First-principles data

formula; symmetry; system; method; γ_surf [J/m^2]
Pt4S3Se(114) slab; No. 115; -; r²SCAN+rVV10; 1.24
RhSnS; P21/c; (100) surface; r2SCAN; 1.00
AgGaMgSe3(201) slab; No. 20; -; r²SCAN+rVV10; 0.59
SrAg9Zn2; I41/amd; (211) surface; r2SCAN; 0.92